Calculated properties

We ran r²SCAN+rVV10 on the reaction [C4H7O2]* + MoO2Cl2 → Cl* + [C4H7O2]MoO2Cl at a full inhibitor layer of butanoic acid (bound by nPrCOOH + OH* → C4H7O2* + H2O; 3.4 per nm²) on amorphous SiO2 with 4.1 OH per nm² (1.45 nm² cell) (remark: one patch of a glass that a learned potential made; the slab has a lower form) and found that its Bader charge of the reacting Si atom at the transition state is 3.23 e, its Bader charge of the reacting O atom at the transition state is -1.27 e, its Bader charge of the reacting Mo atom at the transition state is 2.56 e and its Bader charge of the reacting Cl atom at the transition state is -0.67 e.

When a Ga atom (neighbours O at 1.86, 1.87, 1.88 and 1.88 Å; nearest metal Ga at 2.68 Å; 2.51 Å from the defect) at an O vacancy (charge +2; the missing O was bonded to 2 Ga and 1 Zn; nearest metals Ga at 2.5 Å, Ga at 2.9 Å, Zn at 3.0 Å, Ga at 3.6 Å and In at 3.8 Å) in low-density amorphous InGaZnO$_4$ (4.75 g/cm³) is calculated with HSE06 on r²SCAN geometries (remark: such values missed their lab check; a learned potential made the glass), the quadrupole coupling C_Q of ⁷¹Ga is 48.8 MHz and the field-gradient asymmetry η is 0.12.

We ran RPBE ΔSCF on r²SCAN+rVV10 geometries on a C atom (bonded to 3 F and C) of intact adsorbed CF3COOH on Ru(0001), with a quarter layer of O in hcp hollows (2×2) (coverage 0.99 per nm²) (remark: not checked against measurements) and found that its core-level C 1s binding-energy shift (relative to C bonded to 3 F and C in gaseous CF3COOH, after adding the adsorbate-free surface's work function) is -1.83 eV.

When the etch step (*N)SiF3 + CHF3(g) → *N(CHF2) + SiF4(g) (CHF3 breaking the last Si-N back bond; once the site has reacted with 2 HF) on (0001) surface of β-Si$_3$N$_4$ covered with 6.0 F/nm² and 6.0 NH/nm² (1.50 nm^2 surface supercell) is calculated with transition-state theory on rev-vdW-DF2//r²SCAN+rVV10 (remark: r2SCAN+rVV10 missed its lab check on barriers; a lower path may exist), the log10 of the rate of crossing the barrier in s⁻¹ (from the gas at 1 Torr, per free site, 25 °C) is -47.4, the log10 of the rate of crossing the barrier in s⁻¹ (from the gas at 1 Torr, per free site, 250 °C) is -26.8, the log10 of the rate of crossing the barrier in s⁻¹ (from the gas at 1 Torr, per free site, 600 °C) is -15.5, the log10 of the rate constant of crossing the barrier in s⁻¹ (from the adsorbed state, 25 °C) is -41.0, the log10 of the rate constant of crossing the barrier in s⁻¹ (from the adsorbed state, 250 °C) is -18.7 and the log10 of the rate constant of crossing the barrier in s⁻¹ (from the adsorbed state, 600 °C) is -6.8.

When an O atom (bonded to 2 In and 1 Ga; 3.53 Å from the defect) at interstitial H (charge -1; as a hydroxyl; nearest metals Zn at 2.5 Å, In at 2.6 Å, In at 2.6 Å, In at 3.0 Å and In at 3.3 Å) in a-In–Ga–Zn–O with cation ratio In:Ga:Zn = 10:1:1 is calculated with DFT-r2SCAN (remark: not checked against measurements; a learned potential made the glass; it may ionize in a larger cell; metals trap two of the electrons, and in HSE06 such forms are almost never as stable as charge +1; without the cell's charged background, about 0.2 eV higher per unit of positive charge; with the core hole its sign may differ), the initial-state O 1s binding-energy shift (relative to its element's mean in the defect-free film) is 0.01 eV and the initial-state O 1s binding-energy shift (relative to the same atom without the defect) is 0.11 eV.

When the reaction Mo(cht)(CO)3 → Mo(cht)(CO)2* + CO (Mo(cht)(CO)3 = tricarbonyl(cycloheptatriene)molybdenum) on a-Al$_2$O$_3$ with an OH site density of 7.2 sites/nm² (1.11 nm² surface unit cell, gas-phase pressure of 10 Pa) is calculated with transition-state theory on HSE06-D3(BJ)//r²SCAN+rVV10 (remark: r2SCAN+rVV10 missed its lab check on sticking probabilities; one patch of a glass that a learned potential made; the slab has a lower form), the Arrhenius activation energy of the reaction from the adsorbed state (250 °C) is 1.45 eV, the log10 of the rate constant of the reaction from the adsorbed state in s⁻¹ (250 °C) is -1.2, the log10 of the reverse rate constant in s⁻¹ (250 °C) is 5.4 and the log10 of the reaction probability per collision (250 °C) is -9.6.

When CaRh$_2$B$_2$ (Fddd) (r2SCAN-relaxed structure, a < b < c) is calculated with r²SCAN + SOC, the product ρλ of resistivity and mean free path (constant mean free path, along a) is 35.3 ×10⁻¹⁶ Ω m², the product ρλ of resistivity and mean free path (constant mean free path, along b) is 33.0 ×10⁻¹⁶ Ω m², the product ρλ of resistivity and mean free path (constant mean free path, along c) is 65.8 ×10⁻¹⁶ Ω m² and the product ρλ of resistivity and mean free path (constant mean free path, from the conductivity's mean over directions) is 40.6 ×10⁻¹⁶ Ω m².

When the dissociation of GeCl$_2$(CO) into GeCl(CO) and Cl in the gas phase is calculated with CCSD(T)//ωB97X-D3(BJ) (remark: not checked against measurements), the bond dissociation energy at 0 K is 3.83 eV.